| compound | method | remark | result |
|---|---|---|---|
| H in a dilute Cu–Ti alloy (500 ppm Ti) at 280 °C | Our DFT code (LDA) | - | migration barrier 0.406 eV; trap's binding energy 0.118 eV; log10 of the apparent D in m²/s -9.990 |
| H in Rh at +0.75 GPa (c_Ir = 2000 ppm, T = 150 °C) | PBE | positive pressure is hydrostatic tension | migration barrier 0.474 eV; trap's binding energy -0.0125 eV |
| H in Mo at +0.8 GPa (c_Sc = 10 ppm, T = 250 °C) | PBE | positive pressure is hydrostatic tension | migration barrier 0.119 eV; trap's binding energy 0.264 eV |
| H in Pd with 1000 ppm vacancies at 25 °C | PBE | - | migration barrier 0.251 eV; trap's binding energy 0.150 eV |
| H in Rh with 2 ppm Pd at 150 °C | PBE | - | migration barrier 0.480 eV; trap's binding energy 0.0287 eV |
| H in a dilute Cu–Y alloy (200 ppm Y) at 300 °C | VASP (PBEsol) | - | migration barrier 0.410 eV; trap's binding energy 0.0874 eV; log10 of the apparent Sieverts' constant in mol/(m³ Pa^½) -2.91; log10 of the permeability in mol/(m s Pa^½) -12.79 |
| H in a dilute W–Zr alloy (20 ppm Zr) at 265 °C | VASP (PBEsol) | - | migration barrier 0.151 eV; trap's binding energy 0.242 eV; log10 of the apparent D in m²/s -8.474 |
| H in Ir at −1.5 GPa (c_Ti = 50 ppm, T = 555 °C) | VASP (PBEsol) | positive pressure is hydrostatic tension | migration barrier 0.524 eV; trap's binding energy 0.124 eV; log10 of the apparent D in m²/s -9.736; log10 of the apparent Sieverts' constant in mol/(m³ Pa^½) -5.33 |
| H in W (1000 ppm vacancies, 500°C) | Our DFT code (LDA) | - | migration barrier 0.152 eV; trap's binding energy 1.24 eV; log10 of the apparent Sieverts' constant in mol/(m³ Pa^½) 0.754; log10 of the permeability in mol/(m s Pa^½) -12.85 |